Formula  Space group  Case  Theory  Remark  Result
monoclinic magnesium lutetium titanium oxide MgLu$_{2}$TiO$_{6}$  No. 14  -  DFT (r2SCAN)  -  electron band mass 1.95 m_e
monoclinic AuCu$_{4}$ intermetallic  No. 12  neutral vacant gold site (VAu), 30-atom cell, Au-rich  hybrid DFT (HSE06)  doubtful: it includes the strain energy of another functional's geometry  formation energy E$_{f}$ 1.27 eV
orthorhombic Ga$_{6}$P$_{2}$As$_{3}$Sb  No. 25  neutral vacant gallium site (VGa) (site 3 of 4), 24-atom cell, from the pure elements  r2SCAN+SOC  doubtful: it includes the strain energy of another functional's geometry  formation energy E$_{f}$ 3.79 eV
tetragonal yttrium copper nickel germanide Y$_{2}$CuNi$_{3}$Ge$_{4}$  No. 115  lead substituting for germanium (PbGe) (site 2 of 3), 1 in 12  PET-MAD-S 1.6 (machine-learned potential)  -  substitution energy 1.69 eV